Computed values

orthorhombic V-Fe-Al compound V$_6$FeAl (space group #38) was studied in DFT-r2SCAN, where its magnetic moment at the Fe site equals 1.94 μB.
orthorhombic Y-Sc-Mg compound Y$_5$ScMg$_6$ (space group #65) was studied in DFT-r2SCAN, where its heat of formation equals -0.09 eV/atom.
NpTa2N5 (space group Cmcm) was studied in DFT-r2SCAN, where its net spin moment equals 0.00 μ_B/atom.
monoclinic sodium indium gallium iodide (NaInGa$_2$I$_4$) (space group #10) was studied in r2SCAN+rVV10, where its ⟨q$_{Bader}$⟩(Na) equals 0.87 e, its ⟨q$_{Bader}$⟩(In) equals 0.61 e, its ⟨q$_{Bader}$⟩(Ga) equals 0.56 e and its ⟨q$_{Bader}$⟩(I) equals -0.65 e.